Calculated properties

| Compound | System | Functional | Remark | Result |
|---|---|---|---|---|
| Ga_i in amorphous Ti37Al27C36 | optimized from starting points in the largest free-volume pockets, avg. over sites | RPBE on r²SCAN geometries | not checked against measurements; a learned potential made the glass; an estimate, as the glass settled further at some sites | solution energy relative to bulk Ga 0.53 eV |
| amorphous In-Ga mixed oxide with a molar In-to-Ga ratio of 3:1 | Ga atom (bonded to 4 O at 1.82 to 1.89 Å), defect-free, melt-quenched sample 7 | HSE06 on r²SCAN geometries | such values missed their lab check; a learned potential made the glass; the sign means little, as η is near 1 | C_Q(⁷¹Ga) -13.2 MHz |
| Ga2O3 with an amorphous structure | Ga atom (neighbours O at 1.90, 1.90, 1.95, 1.95 and 1.96 Å; nearest metal Ga at 2.97 Å; 3.22 Å from the defect) at interstitial H (charge +1; as a hydroxyl; nearest metals Ga at 2.5 Å, Ga at 2.5 Å, Ga at 2.7 Å, Ga at 2.9 Å and Ga at 3.1 Å) | HSE06 on r²SCAN geometries | such values missed their lab check; a learned potential made the glass | C_Q(⁷¹Ga) -6.6 MHz; electric field gradient asymmetry parameter 0.48 |
| silver grain-boundary diffusion along the CSL Σ5 (210)[001] symmetric tilt boundary in face-centred cubic rhodium | - | GGA-PBEsol | the same calculation in r2SCAN missed its lab check | segregation energy referenced to the solute's lowest-energy site in bulk Rh (negative values favor segregation) -0.79 eV |
| single Sb adatom on clean NiSi(010) (Pnma setting with b as the shortest axis) | - | transition-state theory on RPBE with r²SCAN+rVV10's prefactor | the same calculation in r2SCAN+rVV10 missed its lab check on barriers; probably depends on the cell's size; the thin slab distorts; the surface is metastable, as it has a lower form | hopping rate per path in the easiest direction at 25 °C 43000 s⁻¹; hopping rate per path in the easiest direction at 100 °C 1.5e+06 s⁻¹; hopping rate per path in the easiest direction at 250 °C 9.2e+07 s⁻¹; hopping rate per path in the easiest direction at 400 °C 8.9e+08 s⁻¹ |
| reaction RuOF4 + (CH3)2NNH2 → RuO(CH3N(CH3)NH)F3 + HF in the gas phase | - | ωB97X-D3(BJ) | spin-contaminated | length of the new ruthenium–nitrogen bond in the first reaction product 2.01 Å; Ru-N Mayer BO (bond formed, product 1) 0.68; Hirshfeld stockholder charge on the first product's ruthenium atom 0.79 e |
| rutile tin(IV) oxide | cobalt dopant on a tin site, most stable configuration of each charge state | HSE | the spin is unsure; the supercell may bias an open shell's anisotropy; not checked against measurements | ε(+1/0) − E_VBM at ΔV/V = -1.5% (hydrostatic) 0.132 eV; ε(+1/0) − E_VBM at ΔV/V = +1.5% (hydrostatic) 0.144 eV; (+1/0) charge transition level above the VBM at -2% biaxial strain in the (001) plane 0.149 eV; (+1/0) charge transition level above the VBM at +2% biaxial strain in the (001) plane 0.188 eV; (+1/0) charge transition level above the VBM at -1% strain under uniaxial stress along [100] 0.138 eV; (+1/0) charge transition level above the VBM at +1% strain under uniaxial stress along [100] 0.141 eV |
| amorphous In-Ga-Zn-O (In:Ga:Zn = 10:1:1) | In atom (bonded to 6 O; 3.49 Å from the defect) at interstitial H (charge -1; as a hydroxyl; nearest metals In at 2.6 Å, In at 2.6 Å, In at 2.8 Å, In at 2.9 Å and Zn at 2.9 Å) | LAK on r²SCAN geometries | such values missed their lab check, which had only other elements; a learned potential made the glass; metals trap two of the electrons, and in HSE06 such forms are almost never as stable as charge +1; includes a lasting rearrangement of the glass; the sign means little, as η is near 1 | ¹¹⁵In nuclear quadrupole coupling constant (C_Q) -138 MHz |
| amorphous Ga-Zn oxide (Ga:Zn = 1:5) | O atom (bonded to 1 Ga and 3 Zn; 2.87 Å from the defect) at an O vacancy (charge 0; the missing O was bonded to 1 Ga and 3 Zn; nearest metals Ga at 1.4 Å, Zn at 1.7 Å, Zn at 2.0 Å, Zn at 2.3 Å and Zn at 3.4 Å) | HSE06 on r²SCAN geometries | such values missed their lab check; a learned potential made the glass | C_Q(¹⁷O) -2.22 MHz |
| vacant Ge site near the boundary between Al2O3 and a Ge(001) substrate | Ge region, 4.7 Å from its upper (001) boundary with Al2O3 (interface no. 1), 4 Ge in the site's first coordination shell | HISS | one site in one model; one charge is only metastable; includes a wider rearrangement of the stack; not converged with the cell's size; the same calculation in HSE06 missed its lab check | ε(-3/-4) − E_VBM, Ge 1.09 eV |
| Ge–Si bond cleavage in GeH(SiH3)(OH)-SiH3 (a cluster model of SiGe) by NH2O⁻ in aqueous solution | 1 M etchant, +3 explicit H2O, direct reaction, no adduct formed | ωB97M-V/SMD//B3LYP-D4 | this method missed its lab check; no saddle was found, so a constrained structure stands in for it | Gibbs energy at 25 °C of transition state 1 (Ge–O formation with Ge–Si scission) with respect to the infinitely separated reactants 81.6 kJ mol⁻¹ |
| slab model of the orthorhombic Pca21 Hf0.5Zr0.5O2 (010) surface (free-standing, 6 cation layers) | polar axis along c, alternating Hf and Zr planes, 1 H2O adsorbed per 27 Å² surface cell on each side | one-shot HSE06 on r²SCAN+rVV10 orbitals and geometries | the same calculation in r2SCAN+rVV10 missed its lab check; the bare film is only metastable | average adsorption energy E_ads per H2O molecule, referenced to the clean slab (negative if favourable) -1.740 eV |
| bare rutile TiO2(110) | ordered monolayer of the sulfonic acid C18H38O3S (R-SO3H → RSO3* + H*, R = octadecyl, H* on a surface anion), 2.61 molecules/nm², 1 per cell | rev-vdW-DF2 | sensitive to the slab's thickness | N_gauche in the tails 0 per cell; average number of bonds anchoring the adsorbate to the surface 2 per molecule; average distance from the adsorbate's O to the surface Ti atoms it is bonded to 2.09 Å |
| amorphous In-Ga-Zn-O (In:Ga:Zn = 5:1:6) | In atom (bonded to 5 O; to 6 O without the defect; 2.47 Å from the defect) at an O vacancy holding one H (charge +1; as H on metal; the missing O was bonded to 2 In and 2 Zn; nearest metals Zn at 1.7 Å, In at 2.0 Å, In at 2.6 Å, Zn at 2.8 Å and Zn at 3.0 Å) | r²SCAN | not checked against measurements; a learned potential made the glass; without the cell's charged background, about 0.2 eV higher per unit of positive charge; with the core hole its sign may differ | initial-state In 1s binding energy relative to the average for indium in the defect-free film -0.03 eV; In 1s binding energy shift without final-state effects, relative to the same atom in the absence of the defect -0.03 eV |
| amorphous In-Ga-Zn-O (In:Ga:Zn = 2:3:1) | O vacancy holding one H (charge 0; as H on metal; the missing O was bonded to 1 In, 2 Ga and 1 Zn; nearest metals Ga at 1.8 Å, Ga at 2.2 Å, In at 2.4 Å, Zn at 2.9 Å and Ga at 3.6 Å) | HSE06 on r²SCAN geometries | not checked against measurements; a learned potential made the glass; it may ionize in a larger cell; this form is never the stable one in HSE06 | rms width of the whole ESR spectrum from In, Ga and H hyperfine coupling 132.0 mT; overall ESR hyperfine broadening from In, Ga and H nuclei (standard deviation σ, single dominant nucleus excluded) 26.8 mT; spin PR (fraction of the ~170-atom supercell) 0.035 |
| zircon-type hafnium(IV) silicate | complex of a boron dopant on a silicon site and a fluorine dopant on an oxygen site, charge -1, spin 1/2, about Cs symmetry, nucleus: Si with 4 O at 1.65 to 1.70 Å, 2.55 Å from the atom with the most spin | HSE | this charge is never the stable one; the isotropic part lacks core polarization | eigenvalue of A(²⁹Si) closest to zero -108 MHz; intermediate-magnitude principal value of the ²⁹Si hyperfine tensor -108 MHz; ²⁹Si HF tensor principal value Aii (largest in magnitude) -157 MHz |